compound; system; functional; remark; local magnetic moment on the Ca atom from Hirshfeld partitioning [Bohr magnetons]; total magnetization [Bohr magnetons]
Ca adatom on suspended single-layer 1H-MoS2 with a single Nb_Mo substitution; where it lands; r2SCAN+rVV10; the spin state depends on the k-mesh; 0.00; 1